Simulation summary

DFT-PBEsol predicts that P in place of an interfacial Al atom in the Al₃Sc(111)/Ti(0001) coincidence cell (area per solute 0.87 nm², surface cell ratio 1:4, relative rotation 0°, residual Ti strain -1.6% / -1.6%) (remark: the same calculation in r2SCAN missed its lab check; an idealized interface, with no sites tried inside the Ti; a lower structure may exist; a lower, rearranged form isn't counted; the conductor would break within itself first) has a Rice-Wang change in cleavage work per impurity atom (negative when embrittling), impurity left on the Al₃Sc side of the cleaved interface of -0.22 eV.

RPBE predicts that carbon at the coincidence-lattice interface of copper (111) with the nitrogen-terminated (111) face of TiN (one solute per 0.66 nm² of interface, lattice-matched at 4:3 surface cells with a 30° twist, mismatch strain of -2.4% and -2.4% taken up by TiN) (remark: the same calculation in r2SCAN missed its lab check; an idealized interface, with no sites tried inside the TiN) has a free-surface minus interface segregation energy per solute atom (Rice-Wang, negative = embrittling), with the solute on the Cu fracture surface of 0.07 eV.

RPBE gives Th at the Σ9 (221)[1-10] symmetric tilt grain boundary in fcc Ir (one solute atom per 0.89 nm²) (remark: only its sign in r2SCAN was checked against measurements) a solute-induced change in the work of separation per solute atom in the Rice-Wang model, lowest-energy site on either fracture surface (negative = embrittling) of -2.10 eV.

DFT-r2SCAN gives C at the coincidence interface of Ir(111) with N-terminated wurtzite AlN(000-1) (one solute atom per 0.77 nm², matched at 4:3 surface cells, rotated by 30°, AlN strained by 1% and 1%) (remark: this method missed its lab check; an idealized interface, with no sites tried inside the AlN; includes a transfer of charge that parted faces wouldn't have) a Rice-Wang change in cleavage work per impurity atom (negative when embrittling), impurity left on the AlN side of the cleaved interface of -1.78 eV and a change in interfacial work of separation ΔW_sep per area, solute on the AlN side after fracture of -0.37 J/m².

DFT-r2SCAN predicts that P on the Si site at the (103)[010] symmetric tilt grain boundary in C11b WSi₂ (area per solute atom of 1.00 nm²) (remark: not checked against measurements) has a Rice-Wang embrittlement energy per solute atom, signed negative for embrittlers and positive for cohesion enhancers, solute not redistributed after cleavage of -0.75 eV, a change in work of separation per unit area (solute left in its as-cleaved position) of -0.12 J/m² and a solute segregation energy to the free surface of WSi₂, substitutional bulk reference, no migration to another surface site after cleavage (negative favours segregation) of -0.94 eV.

DFT-PBEsol predicts that interstitial B at the (211) TB in C11b-type MoSi₂ (area per solute atom of 0.85 nm²) (remark: not checked against measurements) has a Rice-Wang embrittlement energy per solute atom, signed negative for embrittlers and positive for cohesion enhancers, solute not redistributed after cleavage of -0.19 eV.

DFT-PBEsol predicts that S substituting for Ni at the coincidence interface of Pnma NiSi(010) with Ta-terminated WC-type TaN(0001) (one solute per 1.42 nm² of interface, lattice-matched at 5:19 surface cells with a 7.4° twist, mismatch strain of 3.5% and -3% taken up by TaN) (remark: the same calculation in r2SCAN missed its lab check; an idealized interface, with no sites tried inside the TaN; the conductor would break within itself first) has a Rice-Wang change in cleavage work per impurity atom (negative when embrittling), impurity left on the TaN side of the cleaved interface of -3.39 eV.

DFT-PBEsol predicts that phosphorus at the coincidence interface of rhodium (111) with silicon-terminated 3C-SiC(111) (one solute per 0.75 nm² of interface, lattice-matched at 4:3 surface cells with a 30° twist, mismatch strain of 0.7% and 0.7% taken up by SiC) (remark: the same calculation in r2SCAN missed its lab check; an idealized interface, with no sites tried inside the SiC; the conductor would break within itself first) has a free-surface minus interface segregation energy per solute atom (Rice-Wang, negative = embrittling), with the solute on the Rh fracture surface of -1.25 eV.

RPBE predicts that Hf segregated at the Σ5 (310)[001] symmetric tilt grain boundary in fcc Cu (area per solute atom of 0.81 nm²) (remark: only its sign in r2SCAN was checked against measurements) has a Rice-Wang embrittlement energy per solute atom, signed negative for embrittlers and positive for cohesion enhancers, solute not redistributed after cleavage of 1.55 eV.

DFT-r2SCAN predicts that Ag at the coincidence interface of Cu(111) with C-terminated 3C-SiC(-1-1-1) (one solute atom per 0.72 nm², matched at 13:9 surface cells, rotated by 13.9°, SiC strained by -1.4% and -1.4%) (remark: this method missed its lab check; an idealized interface, with no sites tried inside the SiC; includes a transfer of charge that parted faces wouldn't have) has a Rice-Wang change in cleavage work per impurity atom (negative when embrittling), impurity left on the SiC side of the cleaved interface of 0.04 eV and a change in interfacial work of separation ΔW_sep per area, solute on the SiC side after fracture of 0.01 J/m².

RPBE predicts that Sb substituting for Si at the coincidence interface of tetragonal WSi2(110) with Si-terminated 3C-SiC(111) (one solute per 0.71 nm² of interface, lattice-matched at 4:9 surface cells with a 0.2° twist, mismatch strain of -1.7% and -2.5% taken up by SiC) (remark: the same calculation in r2SCAN missed its lab check; an idealized interface, with no sites tried inside the SiC; includes a transfer of charge that parted faces wouldn't have) has a Rice-Wang change in cleavage work per impurity atom (negative when embrittling), impurity left on the SiC side of the cleaved interface of -2.39 eV.

RPBE predicts that S substituting for Si at the coincidence interface of tetragonal MoSi2(110) with Si-terminated 3C-SiC(111) (one solute per 0.71 nm² of interface, lattice-matched at 4:9 surface cells with a 0.1° twist, mismatch strain of -2% and -2.3% taken up by SiC) (remark: the same calculation in r2SCAN missed its lab check; an idealized interface, with no sites tried inside the SiC) has a Rice-Wang change in cleavage work per impurity atom (negative when embrittling), impurity left on the MoSi₂ side of the cleaved interface of -0.54 eV.

RPBE gives interstitial C at the coincidence interface of B20 CoSi(001) with bcc Ta(110) (one solute atom per 1.15 nm², matched at 6:15 surface cells, rotated by 1°, Ta strained by 2.7% and -3.2%) (remark: the same calculation in r2SCAN missed its lab check; an idealized interface, with no sites tried inside the Ta; the interface was relaxed in a higher electronic state; the host has moments that may be an artifact; the conductor would break within itself first) a Rice-Wang change in cleavage work per impurity atom (negative when embrittling), impurity left on the CoSi side of the cleaved interface of 2.31 eV.

DFT-PBEsol gives Al at the coincidence heterointerface formed by Ta-terminated trigonal Ta₂N(0001) and Cu(111) (one solute per 0.72 nm² of interface, lattice-matched at 13:9 surface cells with a 13.9° twist, mismatch strain of -1.2% and -1.2% taken up by Ta₂N) (remark: the same calculation in r2SCAN missed its lab check; an idealized interface, with no sites tried inside the Ta2N; the conductor would break within itself first) a free-surface minus interface segregation energy per solute atom (Rice-Wang, negative = embrittling), with the solute on the Cu fracture surface of -0.10 eV.

RPBE gives silicon at the Σ7 (21-30)[0001] symmetric tilt grain boundary in hcp ruthenium (area per solute atom of 0.61 nm²) (remark: only its sign in r2SCAN was checked against measurements; the host has moments that may be an artifact) a solute-induced change in the work of separation per solute atom in the Rice-Wang model, lowest-energy site on either fracture surface (negative = embrittling) of -0.52 eV.

RPBE predicts that Ti at the Σ5 (001) twist grain boundary in fcc Rh (area per solute atom of 0.72 nm²) (remark: only its sign in r2SCAN was checked against measurements) has a solute-induced change in the work of separation per solute atom in the Rice-Wang model, lowest-energy site on either fracture surface (negative = embrittling) of -0.18 eV.

DFT-PBEsol gives P substituting for Ir at the Σ3 (111)[1-10] symmetric tilt grain boundary in CsCl-type IrAl (one solute atom per 0.62 nm²) (remark: not checked against measurements; the fracture surfaces are metastable) a Rice-Wang embrittlement energy per solute atom, signed negative for embrittlers and positive for cohesion enhancers, solute not redistributed after cleavage of -2.15 eV.

DFT-PBEsol predicts that S at the coincidence interface between Ru(0001) and β-Si₃N₄(0001) (one solute per 1.58 nm² of interface, lattice-matched at 25:3 surface cells with a 30° twist, mismatch strain of 2.6% and 2.6% taken up by Si₃N₄) (remark: the same calculation in r2SCAN missed its lab check; an idealized interface, with no sites tried inside the Si3N4; includes a transfer of charge that parted faces wouldn't have) has a Rice-Wang change in cleavage work per impurity atom (negative when embrittling), impurity left on the Si₃N₄ side of the cleaved interface of 0.43 eV.

DFT-r2SCAN predicts that interstitial O at the Si-terminated CoSi₂(111) ∥ Ta-terminated WC-prototype TaN(0001) coincidence interface (one solute per 0.86 nm² of interface, lattice-matched at 7:12 surface cells with a 10.9° twist, mismatch strain of -2.2% and -2.2% taken up by TaN) (remark: this method missed its lab check; an idealized interface, with no sites tried inside the TaN; the conductor would break within itself first) has a Rice-Wang change in cleavage work per impurity atom (negative when embrittling), impurity left on the CoSi₂ side of the cleaved interface of 0.00 eV and a change in interfacial work of separation ΔW_sep per area, solute on the CoSi₂ side after fracture of 0.00 J/m².

RPBE predicts that C solute atom at a CSL interface of Mo(110) and Ti(0001) (area per solute 1.05 nm², surface cell ratio 15:14, relative rotation 0.4°, residual Ti strain 1.4% / -0.6%) (remark: the same calculation in r2SCAN missed its lab check; an idealized interface, with no sites tried inside the Ti; the partner has distorted; the host has moments that may be an artifact) has a free-surface minus interface segregation energy per solute atom (Rice-Wang, negative = embrittling), with the solute on the Mo fracture surface of 0.99 eV.

RPBE predicts that Ag at the coincidence interface of Mo(110) with Ti-terminated TiN(111) (one solute atom per 0.98 nm², matched at 14:13 surface cells, rotated by 0.8°, TiN strained by 0.2% and -2.7%) (remark: the same calculation in r2SCAN missed its lab check; an idealized interface, with no sites tried inside the TiN) has a free-surface minus interface segregation energy per solute atom (Rice-Wang, negative = embrittling), with the solute on the Mo fracture surface of -1.02 eV.

RPBE gives phosphorus segregated at the Ru(0001)∥Si-terminated 3C-SiC(111) coincidence interface (one solute per 0.76 nm² of interface, lattice-matched at 4:3 surface cells with a 30° twist, mismatch strain of 1.4% and 1.4% taken up by SiC) (remark: the same calculation in r2SCAN missed its lab check; an idealized interface, with no sites tried inside the SiC) a free-surface minus interface segregation energy per solute atom (Rice-Wang, negative = embrittling), with the solute on the Ru fracture surface of -1.54 eV.

DFT-PBEsol predicts that Ru at the [1-10] Σ19 (116) symmetric tilt grain boundary in bcc Mo (area per solute atom of 0.61 nm²) (remark: only its sign in r2SCAN was checked against measurements) has a Rice-Wang embrittlement energy per solute atom, signed negative for embrittlers and positive for cohesion enhancers, solute not redistributed after cleavage of 0.14 eV.

DFT-r2SCAN predicts that Cu on a Si site at the Σ5 (310)[001] symmetric tilt grain boundary of CaF2-type NiSi₂ (area per solute atom of 0.92 nm²) (remark: not checked against measurements; the fracture surfaces are metastable; the cut leaves faces that lie above the crystal's plain ones) has a solute-induced change in the work of separation per solute atom in the Rice-Wang model, lowest-energy site on either fracture surface (negative = embrittling) of -0.24 eV, a Δ(2γ_int), solute at its most stable site on either fracture surface of -0.04 J/m² and a FS segregation energy of the solute from a substitutional site in bulk NiSi₂, minimum-energy site on either fracture surface (negative = bound) of 0.17 eV.

rev-vdW-DF2 predicts that S at the coherent interface of Cu(111) with two sheets of h-BN (one solute atom per 0.66 nm², matched at 1:1 surface cells, rotated by 0°, BN strained by 0.7% and 0.7%) (remark: the same calculation in r2SCAN missed its lab check; an idealized interface, with no sites tried inside the BN; includes a transfer of charge that parted faces wouldn't have) has a Rice-Wang change in cleavage work per impurity atom (negative when embrittling), impurity left on the BN side of the cleaved interface of 2.94 eV.

DFT-r2SCAN predicts that indium at the coincidence-site-lattice interface between copper (111) and tantalum-terminated rock-salt TaN(111) (one solute per 0.72 nm² of interface, lattice-matched at 13:9 surface cells with a 13.9° twist, mismatch strain of -2.3% and -2.3% taken up by TaN) (remark: this method missed its lab check; an idealized interface, with no sites tried inside the TaN; the partner has distorted; the conductor would break within itself first) has a Rice-Wang change in cleavage work per impurity atom (negative when embrittling), impurity left on the TaN side of the cleaved interface of -0.87 eV and a change in interfacial work of separation ΔW_sep per area, solute on the TaN side after fracture of -0.19 J/m².

DFT-r2SCAN predicts that O-doped Rh(111)/bcc Ta(110) coincidence interface (area per solute 0.75 nm², surface cell ratio 6:5, relative rotation 19.5°, residual Ta strain -0.4% / -2.4%) (remark: this method missed its lab check; an idealized interface, with no sites tried inside the Ta; the host has moments that may be an artifact; the conductor would break within itself first) has a free-surface minus interface segregation energy per solute atom (Rice-Wang, negative = embrittling), with the solute on the Ta fracture surface of -1.57 eV and a change in work of separation per unit area (solute on the Ta fracture surface) of -0.34 J/m².

DFT-r2SCAN gives Cl substituting for Si at the coincidence interface of tetragonal WSi2(110) with Ti-terminated TiN(111) (one solute atom per 0.71 nm², matched at 4:9 surface cells, rotated by 0.2°, TiN strained by 1.2% and 0.4%) (remark: this method missed its lab check; an idealized interface, with no sites tried inside the TiN; the conductor would break within itself first) a Rice-Wang change in cleavage work per impurity atom (negative when embrittling), impurity left on the WSi₂ side of the cleaved interface of -3.78 eV and a change in interfacial work of separation ΔW_sep per area, solute on the WSi₂ side after fracture of -0.85 J/m².

DFT-r2SCAN gives antimony substituted for silicon at the Σ11 (113)[1-10] symmetrical tilt grain boundary in fluorite-structured CoSi₂ (area per solute atom of 0.94 nm²) (remark: not checked against measurements; the host has moments that may be an artifact; the fracture surfaces are metastable) a solute-induced change in the work of separation per solute atom in the Rice-Wang model, lowest-energy site on either fracture surface (negative = embrittling) of -2.13 eV, a Δ(2γ_int), solute at its most stable site on either fracture surface of -0.36 J/m² and a FS segregation energy of the solute from a substitutional site in bulk CoSi₂, minimum-energy site on either fracture surface (negative = bound) of -2.75 eV.

DFT-r2SCAN predicts that C segregant at the coincidence interface between Mo(110) and β-Si₃N₄(0001) (one solute per 1.05 nm² of interface, lattice-matched at 15:2 surface cells with a 19.5° twist, mismatch strain of 3.6% and 1.5% taken up by Si₃N₄) (remark: this method missed its lab check; an idealized interface, with no sites tried inside the Si3N4; the fracture surfaces are metastable) has a free-surface minus interface segregation energy per solute atom (Rice-Wang, negative = embrittling), with the solute on the Mo fracture surface of 0.10 eV and a change in work of separation per unit area (solute on the Mo fracture surface) of 0.02 J/m².

RPBE gives F segregant at the Ta-terminated Mo(110)/WC-type TaN(0001) coincidence interface (one solute per 1.05 nm² of interface, lattice-matched at 15:14 surface cells with a 0.4° twist, mismatch strain of 1.4% and -0.7% taken up by TaN) (remark: the same calculation in r2SCAN missed its lab check; an idealized interface, with no sites tried inside the TaN) a free-surface minus interface segregation energy per solute atom (Rice-Wang, negative = embrittling), with the solute on the Mo fracture surface of -3.66 eV.

DFT-PBEsol predicts that S solute atom at a CSL interface of Ir(111) and Ti(0001) (area per solute 1.02 nm², surface cell ratio 16:13, relative rotation 13.9°, residual Ti strain 2.7% / 2.7%) (remark: the same calculation in r2SCAN missed its lab check; an idealized interface, with no sites tried inside the Ti; the interface's composition is only metastable; a lower structure may exist; a lower, rearranged form isn't counted; the conductor would break within itself first) has a free-surface minus interface segregation energy per solute atom (Rice-Wang, negative = embrittling), with the solute on the Ir fracture surface of -3.24 eV.